Crystal  System  Functional  Remark  Oxygen-17 quadrupolar coupling C_Q [MHz]
low-density amorphous InGaZnO4 (5.53 g/cm³)  O atom (bonded to 2 In, 1 Ga and 1 Zn; 3.44 Å from the defect) at interstitial H (charge +1; as a hydroxyl; nearest metals Zn at 2.3 Å, Ga at 2.4 Å, Zn at 2.8 Å, Zn at 2.9 Å and Zn at 3.1 Å)  LAK on r2SCAN geometries  such values missed their lab check; a learned potential made the glass  -2.19